Within PBE0-D3(BJ)/SMD//B3LYP-D4, the reaction of the OH⁻ anion with AlF2(H2O)–NHAl(OH)2(H2O) (model compound for AlN) that cleaves the Al–N linkage in water (3 extra explicit H2O, [etchant] = 1 M, hydrolysis pathway) (remark: this method missed its lab check; includes the metal's uptake of water; the metal may hold too few waters; forms with a further bridge, which can be much lower, were left out) is found to have a Gibbs free energy of the reactant complex relative to the separated reactants at 25 °C of -48.6 kJ mol⁻¹, a transition-state Gibbs energy with respect to the separated reactants (Al–N scission, 25 °C) of -11.3 kJ mol⁻¹ and a ΔGPC relative to isolated reactants (T = 25 °C) of -90.6 kJ mol⁻¹.
Within LC-ωPBE-D3(BJ)/SMD//B3LYP-D4, Si–Ge oxidation by H2O2(aq) in SiGe modeled as the SiH2(GeH3)-GeH3 cluster (with 6 extra water molecules treated explicitly, 1 mol L⁻¹ etchant, oxidation via a multistep mechanism) (remark: this method missed its lab check) is found to have a Gibbs free energy of the reactant complex relative to the separated reactants at 25 °C of 27.4 kJ mol⁻¹, a ΔG of the adduct intermediate with respect to the separate reactants at 25 °C of 98.3 kJ mol⁻¹ and a G(TS2) − G(separated reactants), Ge–O forms, Si–Ge breaks, O–O breaks, 3 H transfers, 25 °C of 144.2 kJ mol⁻¹.
Ge–Si bond scission in aqueous Ge(SiH3)2(OH)-SiH3, a molecular model of SiGe, by H2O with the aid of NH3 (associative attack at 1 molar etchant, with 3 more water molecules included explicitly) was studied in ωB97M-V/SMD//B3LYP-D4 (remark: this method missed its lab check), where its Gibbs free energy of the reactant complex relative to the separated reactants at 25 °C equals 17.5 kJ mol⁻¹, its G(first intermediate, adduct) − G(separated reactants) at 25 °C equals 49.9 kJ mol⁻¹, its relative free energy of the bond-cleaved second intermediate bearing a new group on its center (25 °C, sum of isolated reactants set to zero) equals 119.9 kJ mol⁻¹, its Gibbs energy ΔG of transition state 3 (hydrogen transfer step) with respect to infinitely separated reactants at 25 °C equals 126.1 kJ mol⁻¹ and its ΔGPC relative to isolated reactants (T = 25 °C) equals 3.6 kJ mol⁻¹.
the aqueous cleavage of the Sn-O bond of Sn(OH)3-OSn(OH)3 (a cluster model of SnO2) by HF2⁻ (6 further explicit waters, etchant at 1 mol/L, a path on which the metal first binds the new group) was studied in LC-ωPBE-D3(BJ)/SMD//B3LYP-D4 (remark: this method missed its lab check; includes the metal's uptake of water; the metal may hold too few waters; forms with a further bridge, which can be much lower, were left out), where its Gibbs free energy of the reactant complex relative to the separated reactants at 25 °C equals -123.6 kJ mol⁻¹, its free energy of TS1 (Sn–F formation with H transfer) relative to the isolated reactants at 25 °C equals -73.4 kJ mol⁻¹, its Gibbs free energy at 25 °C of intermediate Int1 (after the metal binds a new ligand other than water, before bond cleavage) referenced to the infinitely separated reactants equals -134.2 kJ mol⁻¹, its Gibbs free energy of TS2 (Sn–F bond formation) relative to the separated reactants at 25 °C equals -95.3 kJ mol⁻¹, its free energy of intermediate 2, with the bond unbroken and a new non-aqua ligand on the metal centre, relative to the isolated reactants at 25 °C equals -161.5 kJ mol⁻¹ and its Gibbs energy ΔG of transition state 3 (hydrogen transfer step) with respect to infinitely separated reactants at 25 °C equals -104.3 kJ mol⁻¹.
Within r²SCAN-D4/SMD//B3LYP-D4, the aqueous cleavage of the Ge-O bond of Ge(OH)3-OGe(OH)3 (a cluster model of GeO2) by OH⁻ (1 further explicit water, etchant at 1 mol/L, associative path) (remark: this method missed its lab check; with so few waters the separated reactants lie too high, so the etchant seems too reactive) is found to have a Gibbs free energy of the reactant complex relative to the separated reactants at 25 °C of -58.7 kJ mol⁻¹, a free energy of TS1 (Ge–O formation with H transfer) relative to the isolated reactants at 25 °C of -43.2 kJ mol⁻¹, a ΔG of the adduct intermediate with respect to the separate reactants at 25 °C of -65.5 kJ mol⁻¹, a ΔG_TS2 relative to the free reactants (Ge-O breaking, T = 25 °C) of -31.0 kJ mol⁻¹ and a ΔGPC relative to isolated reactants (T = 25 °C) of -60.1 kJ mol⁻¹.
Within PBE0-D3(BJ)/SMD//B3LYP-D4, the aqueous Si(GeH3)(OH)2-GeH3 + HF reaction (Si–Ge cleavage, SiGe cluster model) (no added explicit waters, c(etchant) = 1 mol dm⁻³, adduct-free direct pathway) (remark: this method missed its lab check) is found to have a Gibbs free energy of the reactant complex relative to the separated reactants at 25 °C of 1.9 kJ mol⁻¹, a Gibbs energy at 25 °C of the activated complex (forming Si···F, breaking Si···Ge, transfer of H) minus that of the isolated reactants of 153.3 kJ mol⁻¹ and a ΔGPC relative to isolated reactants (T = 25 °C) of -104.6 kJ mol⁻¹.
Within LC-ωPBE-D3(BJ)/SMD//B3LYP-D4, the aqueous reaction of the HF2⁻ ion with Zr(OSiH3)2(OH)–OSiH3 (a molecular model of zirconium silicate) to cleave the Zr–O linkage (3 added explicit waters, c(etchant) = 1 mol/L, via initial addition of the new group to the metal) (remark: this method missed its lab check; includes the metal's uptake of water; the metal may hold too few waters; forms with a further bridge, which can be much lower, were left out) is found to have a Gibbs free energy of the reactant complex relative to the separated reactants at 25 °C of -31.1 kJ mol⁻¹, a Gibbs free energy of the first transition state (Zr-F bond formation and Zr-O bond cleavage) relative to the separated reactants at 25 °C of 23.2 kJ mol⁻¹, a Gibbs free energy at 25 °C of intermediate Int1 (after the metal binds a new ligand other than water, before bond cleavage) referenced to the infinitely separated reactants of -70.4 kJ mol⁻¹, a free-energy barrier height of TS2 vs. free reactants (Zr–F made, Zr–O broken), 25 °C of -21.4 kJ mol⁻¹, a free energy of intermediate 2, with the bond unbroken and a new non-aqua ligand on the metal centre, relative to the isolated reactants at 25 °C of -94.9 kJ mol⁻¹ and a Gibbs energy ΔG of transition state 3 (hydrogen transfer step) with respect to infinitely separated reactants at 25 °C of -60.3 kJ mol⁻¹.
the ring opening of Si(OH)2O(SiH2O)2, a cluster model of strained SiO2, by H2F3⁻ in aqueous solution at the Si–O bond of Si(OH)2-O (associative attack at 1 molar etchant, with 3 more water molecules included explicitly) was studied in LC-ωPBE-D3(BJ)/SMD//B3LYP-D4 (remark: this method missed its lab check), where its Gibbs free energy of the reactant complex relative to the separated reactants at 25 °C equals 14.6 kJ mol⁻¹, its free energy of TS1 (Si–F formation with H transfer) relative to the isolated reactants at 25 °C equals 56.3 kJ mol⁻¹, its ΔG of the adduct intermediate with respect to the separate reactants at 25 °C equals 31.9 kJ mol⁻¹, its ΔG(TS2, Si–O cleavage + H transfer) vs. separated reactants at 25 °C equals 46.0 kJ mol⁻¹ and its ΔGPC relative to isolated reactants (T = 25 °C) equals 3.4 kJ mol⁻¹.